First-principles data

We ran HSE on a (100) film of BaPt4Si4 (about 13 Å thick (on the ordered crystal's own axes), with Pd for the outermost Pt) and found that its work function is 4.0 eV. When a (010) slab of Pb2Sn2HgS5 (lead tin mercury sulfide) (#8) (8.3 Å film) is calculated with GGA-PBEsol, the ionization potential is 4.6 eV. When the neutral point defect Pd_Ge in PtPd4InGe (platinum palladium indium germanide) (#123) (28-atom cell) is calculated with r²SCAN, the mean outward shift of the defect site's first shell of neighbours is 0.084 Å and the largest shift of a host atom is 0.086 Å. When a (001) slab of intermetallic Pt4AuSn (#11) (13.8 Å film) is calculated with GGA-PBEsol, the surface energy is 1.2 J/m2. We ran HSE12s on the neutral point defect V_O (next to 2 Al) in Ca2AlO4 (calcium aluminum oxide) (#139) (35-atom cell) and found that its density of states within about 0.4 eV of the Fermi level is 0.443 states/eV per atom. We ran GGA-PBEsol on a (110) slab of NpSe (neptunium selenide) (#225) (8.0 Å film) and found that its magnetic moment is 2.2 μB/atom. When intermetallic FePt8 (#139) is calculated with MACE-MPA-0 (machine-learned potential), the volume is 15 Å³/atom. We ran rev-vdW-DF2 on a free-standing 2D crystal of HfSeHBr (#160) (2 layers) (remark: doubtful) and found that its ionization potential is 6.3 eV. When a free-standing 2D crystal of BiSbTe3 (#31) (1 layer) is calculated with HISS, the electron affinity is 4.1 eV. When RbCs3Te2Cl8Br4 (#115) is calculated with GGA-PBEsol, the longitudinal speed of sound in a polycrystal is 2.264 km/s, the transverse speed of sound in a polycrystal is 1.277 km/s and the elastic Debye temperature is 132.3 K. When a slab model of the (100) surface of TaRu2Ge (tantalum ruthenium germanide) (about 8 Å thick (on the ordered crystal's own axes), with Cu for the outermost Ru) is calculated with GGA-PBEsol, the work function is 4.4 eV. We ran GGA-PBEsol on a (11-20) slab of ErCuGe (erbium copper germanide) (#186) (4.2 Å film) and found that its spin polarisation near the Fermi level is -80.14 % and its largest spin moment on one atom is 2.498 μB. When a neutral vanadium antisite on the Ir site in intermetallic V7Ir (#139) (32-atom cell) is calculated with r2SCAN+rVV10+SOC, the density of states within about 0.4 eV of the Fermi level is 1.146 states/eV per atom. We ran HSE on the neutral point defect V_Ba in Ba2TiMoO6 (barium titanium molybdenum oxide) (#139) (30-atom cell, from the pure elements) (remark: doubtful: it includes the strain energy of another functional's geometry) and found that its formation energy is 4.2 eV. When the point defect Se_Ag in delafossite InAgO2 (#166) (1 in 16) is calculated with r²SCAN, the net spin moment of the cell is 1 μB and the largest spin moment on one atom is 0.256 μB. When a slab model of the (101) surface of Zr2Ge (zirconium germanide) (about 10 Å thick, with Si for the outermost Ge) is calculated with AM05, the density of states within about 0.2 eV of the Fermi level is 0.795 states/eV per atom. When Ga substituting for Zn in SrCa2ZnO4 (Cmcm) (25% Ga) is calculated with r²SCAN, the lattice constant a is 3.415 Å, the lattice constant b is 11.45 Å, the lattice constant c is 11.73 Å, the mean distance from the doped site to its 4 nearest neighbours is 1.920 Å and the change in volume per atom is 1.806 %. We ran mBEEF on a (0001) slab of Fr2RbSb (francium rubidium antimonide) (#194) (18.0 Å film) (remark: doubtful: it includes the strain energy of another functional's geometry) and found that its surface energy is 0.1 J/m2. We ran r²SCAN on PbCd3S4 (lead cadmium sulfide) (#8) and found that its lattice constant a is 14.89 Å, its lattice constant b is 4.267 Å and its lattice constant c is 6.892 Å. We ran N12-SX on the (110) surface of MgVO3 (Cmcm) (18.6 Å film) and found that its electron affinity is 2.1 eV. When the neutral point defect V_W in TiNbWN3 (titanium niobium tungsten nitride) (#174) (36-atom cell, from the pure elements) is calculated with rev-vdW-DF2 (remark: doubtful: it includes the strain energy of another functional's geometry), the formation energy is 2.7 eV. We ran GGA-PBEsol on a slab model of the (100) surface of KGeF3 (about 14 Å thick (on the ordered crystal's own axes)) and found that its calculated band gap is 3.4 eV. When Al8NP7 (P-4m2) is calculated with evGW0@r2SCAN, the calculated widest gap near the Fermi level is 1.801 eV and the calculated gap between filled and empty levels is 1.801 eV. When Cs2Ti2TeSe3 (P1) is calculated with HSE, the bulk modulus is 12 GPa.